1. PbSb in Fm-3m, cubic, constrained to the PbBi lattice: MS2 (remark: doubtful: the k-mesh, or the interpolation on it, may be too coarse) DOS within ~0.2 eV of E_F 0.697 states/eV per atom, ⟨v_F⟩ 11.65 10⁵ m/s
2. Pd7PtSi4 in Pmm2, orthorhombic: SevenNet-0 (machine-learned potential) lowest optical phonon frequency at Γ (imaginary shown as negative) -55.64 cm⁻¹
3. Fe2OSe in Cmmm, orthorhombic, (001)-plane biaxial strain: +1%: DFT (PBEsol) net spin moment 0.00 μ_B/atom
4. NbTiN2 in C2/m, monoclinic, -0.8% axial strain in the [100] direction: DFT-LDA atomic volume 9.7 Å3/atom
5. WS2 in P63/mmc, +3% biaxial strain in the (0001) plane, other dimensions held: GW (G0W0 from PBE) computed band-gap energy 1.14 eV; vs measured: unstrained WS2 (P63/mmc): band gap 1.35 eV (indirect, bulk)
6. Bi5SbSe4Te5 in Cm, monoclinic, (001)-plane biaxial strain: -1.2%: PBE+D3(BJ) cell length a 21.85 Å, lattice parameter b 4.209 Å, lattice parameter c 11.07 Å, mass per unit volume 7.675 g/cm3, mean NN distance 2.949 Å, shortest Sb–X distance (X in the first shell) 2.961 Å
7. SnVHf2Se8 in P-3m1, trigonal: DFT-LDA net spin moment 0.09 μ_B/atom
8. NiCoFe2 in Pmmm, orthorhombic, +1% axial strain along [010] at fixed cross-section: DFT (PBEsol) DOS within ~0.2 eV of E_F 1.078 states/eV per atom, ⟨v_F⟩ 2.839 10⁵ m/s, degree of spin polarisation around E_F -42.44 %, largest on-site spin moment 2.502 μ_B
9. Pt3Cu6TaTi2 in Pmm2, orthorhombic: DFT (PBE) (remark: doubtful: it includes the strain energy of another functional's geometry) E_f -0.14 eV/atom
10. LaOBiS2 in P4/nmm, tetragonal: vdW-DF-cx atomic volume 22.7 Å3/atom
11. Sn2VHfS8 in C2/m, monoclinic, constrained to the TiVSn2S8 lattice: DFT-LDA computed band-gap energy 0.00 eV
12. MnHgS2 in P-4m2: DFT (PBE) (remark: not the ground state; without LO-TO splitting) ω_max(Γ) 273 cm⁻¹
13. Pb2SSe in P4/nmm: rVV10 electron band mass 0.14 m₀
14. Co3Nb3C in Fd-3m, cubic: DFT (PBE) atomic volume 13.1 Å3/atom
15. Zn3InAlO6 in R3m, +2% uniaxial strain along [0001]: r2SCAN meta-GGA (remark: without LO-TO splitting) ω_max(Γ) 671 cm⁻¹
16. RuCo5 in P2/m, +0.5% uniaxial strain along [010]: SevenNet-0 (machine-learned potential) atomic volume 11.3 Å3/atom